[PET-OMat-S (machine-learned potential)] hexagonal Hf4InSnN2 [P-6m2, #187] (remark: without LO-TO splitting): top zone-centre optical mode = 502 cm-1
[DFT-r2SCAN] monoclinic Li3CrMo2O6 [C2/m, #12] (remark: not the ground state; doubtful): ΔH_f = -2.09 eV atom⁻¹
[DFT-r2SCAN] AgCuAl2Se4 [I-4]: effective mass of electrons = 0.16 m_e
[WC] Al [Fm-3m], -3.6% uniaxial strain along [111], other dimensions held: computed band-gap energy = 0.00 eV; vs measured: unstrained Al (Fm-3m): band gap = 0 eV (a metal, no gap)